Computed values

GGA-PBEsol run on GaBAsSb (R3m), (11-20) surface, 7.7 Å film finished: electron affinity = 4.35 eV
LAK run on trigonal Ti2HfN3 (P-3m1), selenium dopant on a nitrogen site (SeN) (next to 3 Hf and 3 Ti), substitution level 1/12 finished: density of states within about 0.4 eV of the Fermi level = 0.415 states/eV per atom
LDA run on monoclinic CuBe3 (001) (C2/m), t_film = 6.4 Å finished: calculated band gap = 0.00 eV
PBE+D3(BJ) run on SrSi2 (P4332), (001) surface, 6.6 Å film (remark: doubtful: it includes the strain energy of another functional's geometry) finished: surface energy = 1.13 J/m2
GGA-PBE run on cubic Ag7Li (Fm-3m), gold dopant on a silver site (AuAg) (next to 12 Ag), substitution level 1/28 (remark: doubtful: it includes the strain energy of another functional's geometry) finished: substitution energy = -0.21 eV
r²SCAN run on triclinic Ga5InP6 (P1), nitrogen dopant on a phosphorus site (NP) (site 5 of 6), substitution level 1/12 finished: calculated widest gap near the Fermi level = 0.294 eV, calculated gap between filled and empty levels = 0.294 eV
LAK run on monoclinic BiSb3Se2Te4 (Cm), neutral interstitial tellurium (Te_i), pure-element reservoirs, 30-atom supercell (remark: doubtful: it includes the strain energy of another functional's geometry) finished: formation energy = 3.53 eV
r²SCAN run on rhombohedral In4Te3 (R-3m) finished: lattice constant a = 4.359 Å, lattice constant c = 39.18 Å